Calculated properties

CHGNet 0.3.0 (machine-learned potential) predicts that HfZrO4 in P21/c has an atomic volume of 13.0 Å^3/atom.
LDA gives tetragonal Zr2N2O in I4/mmm, tetragonal (under 1.5 GPa) (remark: without LO-TO splitting) a highest-frequency Γ mode without LO–TO splitting of 791 1/cm.
MACE-MPA-0 (machine-learned potential) predicts that rhombohedral Zn2STe in R3m, rhombohedral has a second-order elastic constant C44 of 18.39 GPa, a Poisson's ratio from the Hill-averaged bulk and shear moduli of 0.311, a polycrystalline longitudinal sound velocity of 3.967 km s⁻¹, a transverse wave speed cT in a polycrystalline solid of 2.078 km s⁻¹ and a Debye temperature from elastic constants of 237.6 K.
PBEsol gives SrZn2As2 in P4/nmm a density ρ of 5.905 g/cm³, a mean distance to the closest neighbouring atom of 2.687 Å, a lattice parameter along the a axis of 4.704 Å, a cell parameter along the c axis of 9.358 Å and an avg. 1NN shell distance (Zn site) of 2.583 Å.
PBEsol predicts that K3Cu3As2 in R-3m has a theoretical Eg (direct) of 1.241 eV.
PBEsol predicts that trigonal SnO2 in P3_121, trigonal has a theoretical Eg (direct) of 1.871 eV. Measurements on SnO2 (P42/mnm) find a band gap of 3.6 eV (n-type).
SevenNet-0+D3(BJ) (machine-learned potential) gives cubic MgZnGa4O8 in F-43m, cubic a lowest q = 0 optical phonon frequency ν_opt (minus sign if imaginary) of 117.2 1/cm.
PBEsol+SOC gives a 2D sheet of H2CdO2 (+2% in-plane biaxial strain) an ionisation energy of 4.40 eV.